First-principles data

dissociation of adsorbed (CH₃)₂NNH₂ to adsorbed N(CH₃)₂ and NH₂ on the Mo(110) surface with C₆H₆ preadsorbed at a coverage of 1.7 nm⁻², lateral cell area: 1.75 nm² by harmonic transition-state theory on RPBE//rev-vdW-DF2 (remark: may be too fast, as any rise to the separated fragments isn't counted) → log10 of the forward rate constant in s⁻¹ (200 °C) 11.5, log10 of the forward rate constant in s⁻¹ (300 °C) 11.9, log10 of the forward rate constant in s⁻¹ (400 °C) 12.1
the reaction Zr(MeCp)2* → Zr(MeCp)* + (MeCp)* on Al-terminated D023-ZrAl3(110) by harmonic transition-state theory on RPBE//rev-vdW-DF2 → log10 of the forward rate constant in s⁻¹ (200 °C) 6.6, log10 of the forward rate constant in s⁻¹ (300 °C) 7.7, log10 of the forward rate constant in s⁻¹ (400 °C) 8.5, log10 of the backward rate constant in s⁻¹ (300 °C, per site at unit coverages) 0.1
reaction Ir(EtCp)(cod)* + O* → Ir(EtCp)* + cyclo[CH(O)CH2CH2CHCHCH2CH2CH]* on Ir(211) precovered with 7.7 O per nm², 1.82 nm² cell, cod: 1,5-cyclooctadiene by harmonic transition-state theory on rev-vdW-DF2 (remark: this method missed its lab check on clean surfaces' barriers; the path may rise further; only an estimate, as no saddle converged; may be too fast, as any rise to the separated fragments isn't counted; further bonds break past the saddle) → log10 of the forward rate constant in s⁻¹ (200 °C, per site at unit coverages) -17.3, log10 of the forward rate constant in s⁻¹ (300 °C, per site at unit coverages) -11.7, log10 of the forward rate constant in s⁻¹ (400 °C, per site at unit coverages) -7.7
the reaction RuOF4* + Zn* → RuOF3* + ZnF* on Ru(0001) precovered with 15.7 Zn per nm², 1.02 nm² cell by harmonic transition-state theory on rev-vdW-DF2 (remark: this method missed its lab check on clean surfaces' barriers; an adsorbed state may be short-lived; the path may rise further; the barrier may be too low, as DFT didn't follow the whole path; a lower minimum lies just before the saddle; only an estimate, as no saddle converged; may be too fast, as any rise to the separated fragments isn't counted) → log10 of the forward rate constant in s⁻¹ (200 °C, per site at unit coverages) 13.0, log10 of the forward rate constant in s⁻¹ (300 °C, per site at unit coverages) 13.1, log10 of the forward rate constant in s⁻¹ (400 °C, per site at unit coverages) 13.1
Zr(CH₃)₂* → Zr(CH₂)(CH₃)* + H* on Si-terminated ZrSi₂(021) (c < a < b) by harmonic transition-state theory on optB88-vdW//rev-vdW-DF2 (remark: the same calculation in rev-vdW-DF2 missed its lab check on barriers) → log10 of the forward rate constant in s⁻¹ (200 °C) 4.8, log10 of the forward rate constant in s⁻¹ (300 °C) 6.0, log10 of the forward rate constant in s⁻¹ (400 °C) 6.9, log10 of the backward rate constant in s⁻¹ (300 °C, per site at unit coverages) -0.2
splitting of Al(CH₃)₃Cl* into co-products Al(CH₃)₂Cl* and CH₃* on the (110) face of tungsten by harmonic transition-state theory on optB88-vdW//rev-vdW-DF2 (remark: the same calculation in rev-vdW-DF2 missed its lab check on barriers; a bond is so stretched that an adsorbate may be little more than its pieces) → log10 of the forward rate constant in s⁻¹ (200 °C) 12.2, log10 of the forward rate constant in s⁻¹ (300 °C) 12.3, log10 of the forward rate constant in s⁻¹ (400 °C) 12.3
W(CH₃)₆* → W(CH₂)(CH₃)₅* + H* on Si-terminated tetragonal WSi₂(112) with 7.2 H/nm² preadsorbed, lateral cell area: 1.24 nm² by harmonic transition-state theory on RPBE//rev-vdW-DF2 (remark: only an estimate, as no saddle converged; may be too fast, as any rise to the separated fragments isn't counted; the reactant is unbound in this method, so this means little) → log10 of the forward rate constant in s⁻¹ (200 °C) 3.8, log10 of the forward rate constant in s⁻¹ (300 °C) 5.2, log10 of the forward rate constant in s⁻¹ (400 °C) 6.1
reaction Al(CH3)* → Al* + CH3* on Al/Ni-terminated NiAl(110) precovered with 5.3 Al(CH3) per nm², lateral cell area: 0.94 nm² by harmonic transition-state theory on r2SCAN+rVV10//rev-vdW-DF2 (remark: the same calculation in rev-vdW-DF2 missed its lab check on clean surfaces' barriers) → log10 of the forward rate constant in s⁻¹ (200 °C) -10.1, log10 of the forward rate constant in s⁻¹ (300 °C) -6.2, log10 of the forward rate constant in s⁻¹ (400 °C) -3.4, log10 of the backward rate constant in s⁻¹ (300 °C, per site at unit coverages) 7.9
reaction Ta((CH3)3CN)(HN(CH3)2)(NH2)* → Ta((CH3)3CN)(NH2)* + HN(CH3)2* on N-terminated ε-TaN(10-11) by harmonic transition-state theory on rev-vdW-DF2 (remark: this method missed its lab check on barriers; the saddle is mainly another motion than the bond's breaking) → log10 of the forward rate constant in s⁻¹ (200 °C) -0.1, log10 of the forward rate constant in s⁻¹ (300 °C) 2.4, log10 of the forward rate constant in s⁻¹ (400 °C) 4.2, log10 of the backward rate constant in s⁻¹ (300 °C, per site at unit coverages) -2.0
reaction cyclo[C(CH3)CH(Si)CHCHCH]* → (MeCp)* + Si* on Sc/Si-terminated ScSi(010) (axes c < a < b) by harmonic transition-state theory on optB88-vdW//rev-vdW-DF2 (remark: the same calculation in rev-vdW-DF2 missed its lab check on barriers; no saddle, as the path falls straight to the products) → log10 of the forward rate constant in s⁻¹ (200 °C) 11.4, log10 of the forward rate constant in s⁻¹ (300 °C) 11.6, log10 of the forward rate constant in s⁻¹ (400 °C) 11.7, log10 of the backward rate constant in s⁻¹ (300 °C, per site at unit coverages) -1.0
SiH₂I₂(ads) → SiH₂I(ads) + I(ads) on Si-terminated NiSi₂(111), CH₂CHCH₂-precovered at 5.2 nm⁻², lateral cell area: 1.15 nm² by harmonic transition-state theory on optB88-vdW//rev-vdW-DF2 (remark: the same calculation in rev-vdW-DF2 missed its lab check on clean surfaces' barriers; the surface itself rearranges; the layer has a lower arrangement that the search missed; the barrier may be too high, as the path starts above the reactants' lowest state; the layer rearranges into a higher form than its reference, and a lower one may exist; the search may have missed a lower arrangement of the layer; only an estimate, as no saddle converged) → log10 of the forward rate constant in s⁻¹ (200 °C) -6.4, log10 of the forward rate constant in s⁻¹ (300 °C) -3.0, log10 of the forward rate constant in s⁻¹ (400 °C) -0.7, log10 of the backward rate constant in s⁻¹ (300 °C, per site at unit coverages) -2.5
the reaction Ti(N(CH3)2)3(Cp)* → Ti(CH3NCH2)(N(CH3)2)2(Cp)* + H* on N/Ti-terminated TiN(100) by harmonic transition-state theory on r2SCAN+rVV10//rev-vdW-DF2 (remark: the same calculation in rev-vdW-DF2 missed its lab check on barriers; the barrier may be too low, as DFT didn't follow the whole path) → log10 of the forward rate constant in s⁻¹ (200 °C) 4.1, log10 of the forward rate constant in s⁻¹ (300 °C) 5.5, log10 of the forward rate constant in s⁻¹ (400 °C) 6.5, log10 of the backward rate constant in s⁻¹ (300 °C, per site at unit coverages) 2.9, log10 of the reaction probability per collision from the gas (300 °C) -1.7
reaction Cu(hfac)(cod)* → Cu(cod)* + hfac* on Al-terminated θ-CuAl2(001) precovered with 1.6 CH3CH(CH2)CH3 per nm², 1.83 nm² cell, cod: 1,5-cyclooctadiene, hfac: hexafluoroacetylacetonate by harmonic transition-state theory on rev-vdW-DF2 (remark: this method missed its lab check on clean surfaces' barriers; the surface itself rearranges; an adsorbed state may be short-lived; it may split as it lands; the layer has a lower arrangement that the search missed; the layer rearranges into a lower form than its reference; no saddle was found on the path; may be too fast, as any rise to the separated fragments isn't counted) → log10 of the forward rate constant in s⁻¹ (200 °C) 12.6, log10 of the forward rate constant in s⁻¹ (300 °C) 12.8, log10 of the forward rate constant in s⁻¹ (400 °C) 12.9
surface step CH₃C(CH)CH₃* → CH₃CCH₃* + CH* on molybdenum/silicon-terminated tetragonal MoSi₂(110) by harmonic transition-state theory on RPBE//rev-vdW-DF2 (remark: the barrier may be too low, as DFT didn't follow the whole path) → log10 of the forward rate constant in s⁻¹ (200 °C) 8.3, log10 of the forward rate constant in s⁻¹ (300 °C) 9.3, log10 of the forward rate constant in s⁻¹ (400 °C) 10.0, log10 of the backward rate constant in s⁻¹ (300 °C, per site at unit coverages) 4.9
reaction Ni(CH2CHCH2)(Cp)* → Ni(cyclo[CCHCHCHCH])(CH2CHCH2)* + H* on Ni-terminated δ-Ni2Si(100) (axes b < a < c) precovered with 4.8 I per nm², lateral cell area: 1.05 nm² by harmonic transition-state theory on optB88-vdW//rev-vdW-DF2 (remark: the same calculation in rev-vdW-DF2 missed its lab check on clean surfaces' barriers; the layer rearranges into a higher form than its reference, and a lower one may exist; may be too fast, as any rise to the separated fragments isn't counted) → log10 of the forward rate constant in s⁻¹ (200 °C) -6.4, log10 of the forward rate constant in s⁻¹ (300 °C) -3.2, log10 of the forward rate constant in s⁻¹ (400 °C) -1.0, log10 of the reaction probability per collision from the gas (300 °C, if the layer doesn't block it) -12.1
reaction Pt(CH3)3(Cp)* + O* → Pt(cyclo[CCHCHCHCH])(CH3)3* + OH* on Pt(111) by harmonic transition-state theory on rev-vdW-DF2 (remark: this method missed its lab check on barriers) → log10 of the forward rate constant in s⁻¹ (200 °C, per site at unit coverages) 4.6, log10 of the forward rate constant in s⁻¹ (300 °C, per site at unit coverages) 6.1, log10 of the forward rate constant in s⁻¹ (400 °C, per site at unit coverages) 7.2
Si₂H₆* → 2 SiH₃* step on TiSi₂(111) (C54 phase, Si-terminated) at a precoverage of 10.3 CH₃ per nm², lateral cell area: 1.36 nm² by harmonic transition-state theory on r2SCAN+rVV10//rev-vdW-DF2 (remark: the same calculation in rev-vdW-DF2 missed its lab check on clean surfaces' barriers; the surface itself rearranges; the layer rearranges into a lower form than its reference; an adsorbed state may be short-lived; the layer has a lower arrangement that the search missed; the barrier may be too high, as the path starts above the reactants' lowest state; the program warned about an electronic state; counts from the reactant's rearranged layer; the top may be too high, as its layer is in a higher form than the reactant's; may include a further rebuilding of the surface; the barrier may be too low, as DFT didn't follow the whole path) → log10 of the forward rate constant in s⁻¹ (200 °C) -21.5, log10 of the forward rate constant in s⁻¹ (300 °C) -15.0, log10 of the forward rate constant in s⁻¹ (400 °C) -10.4
reaction Rh(EtCp)(CO)2* → Rh(cyclo[C(CHCH3)CHCHCHCH])(CO)2* + H* on Rh(111) precovered with 10.2 O per nm², lateral cell area: 1.57 nm² by harmonic transition-state theory on RPBE//rev-vdW-DF2 (remark: the barrier may be far too high, as the path may not begin at the reactant's lowest pose; may be too fast, as any rise to the separated fragments isn't counted; the reactant is unbound in this method, so this means little) → log10 of the forward rate constant in s⁻¹ (200 °C) -4.2, log10 of the forward rate constant in s⁻¹ (300 °C) -1.1, log10 of the forward rate constant in s⁻¹ (400 °C) 1.1
dissociation of adsorbed SiClCH₂CHCH₂ into adsorbed SiCH₂CHCH₂ and Cl on the Co/Si-terminated CoSi₂(110) surface by harmonic transition-state theory on optB88-vdW//rev-vdW-DF2 (remark: the same calculation in rev-vdW-DF2 missed its lab check on barriers; the surface itself rearranges) → log10 of the forward rate constant in s⁻¹ (200 °C) 4.2, log10 of the forward rate constant in s⁻¹ (300 °C) 5.9, log10 of the forward rate constant in s⁻¹ (400 °C) 7.1
elementary step cyclo[CH(SiH)CHCHCHCH]* → cyclo[CH(Si)CHCHCHCH]* + H* on the Si/Ti-terminated Ti₅Si₃(0001) surface by harmonic transition-state theory on rev-vdW-DF2 (remark: this method missed its lab check on barriers; the program warned about an electronic state; the barrier may be too low, as DFT didn't follow the whole path; the barrier may be far too high, as the path may not begin at the reactant's lowest pose) → log10 of the forward rate constant in s⁻¹ (200 °C) 7.5, log10 of the forward rate constant in s⁻¹ (300 °C) 8.6, log10 of the forward rate constant in s⁻¹ (400 °C) 9.3, log10 of the backward rate constant in s⁻¹ (300 °C, per site at unit coverages) 0.7
the reaction Al(CH3)2Cl* → Al(CH3)2* + Cl* on Al/Rh-terminated RhAl(110) precovered with 3.0 CH2CHCH2 per nm², 1.01 nm² cell by harmonic transition-state theory on optB88-vdW//rev-vdW-DF2 (remark: the same calculation in rev-vdW-DF2 missed its lab check on clean surfaces' barriers; may be too fast, as any rise to the separated fragments isn't counted) → log10 of the forward rate constant in s⁻¹ (200 °C) 5.6, log10 of the forward rate constant in s⁻¹ (300 °C) 6.9, log10 of the forward rate constant in s⁻¹ (400 °C) 7.8, log10 of the reaction probability per collision from the gas (300 °C, if the layer doesn't block it) 0.0
reaction Al(N(CH3)2)2(Cp)* → Al(N(CH3)2)(Cp)* + N(CH3)2* on Al/Cu-terminated η2-CuAl(001) (axes b < c < a) by harmonic transition-state theory on optB88-vdW//rev-vdW-DF2 (remark: the same calculation in rev-vdW-DF2 missed its lab check on barriers; an adsorbate's ring lies on the surface, and has nearly left its metal) → log10 of the forward rate constant in s⁻¹ (200 °C) 6.4, log10 of the forward rate constant in s⁻¹ (300 °C) 8.0, log10 of the forward rate constant in s⁻¹ (400 °C) 9.1
reaction H2* → 2 H* on Al-terminated γ-TiAl(110) precovered with 4.4 N(CH3)2 per nm², lateral cell area: 1.37 nm² by harmonic transition-state theory on r2SCAN+rVV10//rev-vdW-DF2 (remark: the same calculation in rev-vdW-DF2 missed its lab check on clean surfaces' barriers; the saddle is mainly another motion than the bond's breaking; the slab's lower magnetic state isn't used) → log10 of the forward rate constant in s⁻¹ (200 °C) 4.4, log10 of the forward rate constant in s⁻¹ (300 °C) 5.4, log10 of the forward rate constant in s⁻¹ (400 °C) 6.2, log10 of the backward rate constant in s⁻¹ (300 °C, per site at unit coverages) -6.5, log10 of the reaction probability per collision from the gas (300 °C, if the layer doesn't block it) -6.0
reaction Hf(NH3)(Cp)* → Hf(NH3)* + (Cp)* on Hf/N-terminated HfN(100) by harmonic transition-state theory on rev-vdW-DF2 (remark: this method missed its lab check on barriers; only an estimate, as no saddle converged) → log10 of the forward rate constant in s⁻¹ (200 °C) -6.4, log10 of the forward rate constant in s⁻¹ (300 °C) -2.9, log10 of the forward rate constant in s⁻¹ (400 °C) -0.5, log10 of the backward rate constant in s⁻¹ (300 °C, per site at unit coverages) 2.9
the reaction Ru(dmbd)(CO)3* → Ru(dmbd)(CO)2* + CO* on Al-terminated RuAl(100) precovered with 1.9 CH3CH(CH2)CH3 per nm², 1.61 nm² cell, dmbd: 2,3-dimethylbutadiene by harmonic transition-state theory on RPBE//rev-vdW-DF2 (remark: the saddle has no imaginary mode on a rigid slab; may be too fast, as any rise to the separated fragments isn't counted; the reactant is unbound in this method, so this means little) → log10 of the forward rate constant in s⁻¹ (200 °C) 5.2, log10 of the forward rate constant in s⁻¹ (300 °C) 6.5, log10 of the forward rate constant in s⁻¹ (400 °C) 7.4
H₂* → 2 H* on Al-terminated Al₃Ta(110) at 8.6 Cl nm⁻² precoverage, lateral cell area: 1.4 nm² by harmonic transition-state theory on optB88-vdW//rev-vdW-DF2 (remark: the same calculation in rev-vdW-DF2 missed its lab check on clean surfaces' barriers; the surface itself rearranges; the layer has a lower arrangement that the search missed; may include a further rebuilding of the surface; the saddle is mainly another motion than the bond's breaking) → log10 of the forward rate constant in s⁻¹ (200 °C) 2.0, log10 of the forward rate constant in s⁻¹ (300 °C) 3.5, log10 of the forward rate constant in s⁻¹ (400 °C) 4.6
SiH₃Cl* → SiH₂Cl* + H* on the Si-terminated MnP-type RhSi(011) surface (b < a < c setting) with 12.6 Si nm⁻² preadsorbed, lateral cell area: 1.58 nm² by harmonic transition-state theory on r2SCAN+rVV10//rev-vdW-DF2 (remark: the same calculation in rev-vdW-DF2 missed its lab check on clean surfaces' barriers; the search may have missed a lower arrangement of the layer) → log10 of the forward rate constant in s⁻¹ (200 °C) 8.6, log10 of the forward rate constant in s⁻¹ (300 °C) 9.1, log10 of the forward rate constant in s⁻¹ (400 °C) 9.5, log10 of the backward rate constant in s⁻¹ (300 °C, per site at unit coverages) 1.6, log10 of the reaction probability per collision from the gas (300 °C) -3.0
SiH₂Cl₂(ads) → SiH₂Cl(ads) + Cl(ads) on Si-terminated NbSi₂(10-12), CH₃-precovered at 7.8 nm⁻², lateral cell area: 1.53 nm² by harmonic transition-state theory on optB88-vdW//rev-vdW-DF2 (remark: the same calculation in rev-vdW-DF2 missed its lab check on clean surfaces' barriers; the surface itself rearranges; it may split as it lands; the layer rearranges into a higher form than its reference, and a lower one may exist; may include a further rebuilding of the surface) → log10 of the forward rate constant in s⁻¹ (200 °C) -1.4, log10 of the forward rate constant in s⁻¹ (300 °C) 0.7, log10 of the forward rate constant in s⁻¹ (400 °C) 2.1
CH₃N* dissociation to CH₃* and N* on NiSi(010) with mixed Ni/Si termination (indexed with b < a < c) by harmonic transition-state theory on RPBE//rev-vdW-DF2 → log10 of the forward rate constant in s⁻¹ (200 °C) -5.3, log10 of the forward rate constant in s⁻¹ (300 °C) -2.1, log10 of the forward rate constant in s⁻¹ (400 °C) 0.2, log10 of the backward rate constant in s⁻¹ (300 °C, per site at unit coverages) -5.7
the reaction Al(C2H5)3* → Al(C2H5)2* + C2H5* on Al/Co-terminated CoAl(110) precovered with 4.4 Cl per nm², 0.91 nm² cell by harmonic transition-state theory on rev-vdW-DF2 (remark: this method missed its lab check on clean surfaces' barriers; the layer rearranges into a higher form than its reference, and a lower one may exist; an adsorbed state may be short-lived; it may split as it lands; the saddle has no imaginary mode on a rigid slab; may be too fast, as any rise to the separated fragments isn't counted) → log10 of the forward rate constant in s⁻¹ (200 °C) 10.2, log10 of the forward rate constant in s⁻¹ (300 °C) 10.5, log10 of the forward rate constant in s⁻¹ (400 °C) 10.8